monoclinic C₉H₃F₂NO₂S (C2/c, #15)
functional: HSE12
calculated direct band gap: 4.139 eV

tetragonal Cs₄KCuO₂S (P4/mmm, #123)
functional: HSE06
calculated direct band gap: 2.202 eV

cubic ZrMnRhGe (F4̄3m, #216)
functional: revPBE0
calculated direct band gap: 2.269 eV

rhombohedral C₆H₁₂N₃OP (R3m, #160), at 2 gigapascals
functional: HSE06+D3
calculated direct band gap: 5.607 eV
directional harmonic mean hole mass ⟨1/mh*⟩⁻¹: 1.818 m0

InGa3P2Sb2 (Cmm2), -3% uniaxial strain along [100]
functional: r²SCAN
remark: doubtful: the gap is so narrow that the bands may be crossed or inverted
calculated direct band gap: 0.042 eV

tetragonal ordered Cd₀.₅Zn₀.₅Te (P4̄m2, #115), ε_[110] = +2%, uniaxial
functional: r²SCAN
calculated direct band gap: 1.290 eV

trigonal Zr₂TiS₄Se₂ (P3m1, #156)
functional: AK13
calculated direct band gap: 0.352 eV

trigonal SrMgZnF₆ (P312, #149), biaxially strained by -1% in the (0001) plane
functional: HSE06
calculated direct band gap: 7.833 eV
energy difference ΔE with respect to the unstrained lattice: 1.189 meV/atom
⟨σ∥⟩ (tension positive): -1.139 GPa

monoclinic Ti₅Pt₃Ni₂Ge₅ (C2, #5)
functional: HSE06
calculated direct band gap: 1.273 eV

LiHTe (Pmc21)
functional: r²SCAN
calculated direct band gap: 2.514 eV

Be4Mg2SeTe5 (Cm), at 3 GPa
functional: HSE06
calculated direct band gap: 2.884 eV

monoclinic ordered BaCaCdAs₀.₅P₀.₅Bi (Cm, #8)
functional: HSE06
calculated direct band gap: 0.827 eV

monoclinic FrK₂AgAu₂Sb₂ (C2/m, #12)
functional: r2SCAN0
calculated direct band gap: 2.168 eV
median ħω of optical transitions: 4.336 eV

tetragonal CsK₂InBr₄ (I4/mmm, #139), at 2 gigapascals
functional: HSE06
calculated direct band gap: 3.089 eV
directional harmonic mean hole mass ⟨1/mh*⟩⁻¹: 0.392 m0

trigonal SnZnSSe (P3m1, #156), biaxially strained by +2% in the (0001) plane
functional: evGW0@r2SCAN
calculated direct band gap: 1.607 eV

trigonal Ca₃Y₂MoO₉ (P3̄m1, #164)
functional: PBEsol
calculated direct band gap: 2.172 eV